Simulation summary

Q: What does SevenNet-0 (machine-learned potential) give for Y3GaN (Pm-3m)?
A: The longitudinal sound speed in the polycrystalline material is 4.965 km s⁻¹, the transverse acoustic velocity vT in polycrystalline form is 2.591 km s⁻¹ and the θD from elastic constants is 310.0 K.